DFT results

* Y2CH2 (P-3m1), (11-20) face, t_film = 7.3 Å: PBE (remark: doubtful: it includes the strain energy of another functional's geometry) surface energy 1.43 J/m2
* MgZnO2 (Pmc21), (010) surface, 5.6 Å film: PBEsol surface energy 1.25 J/m2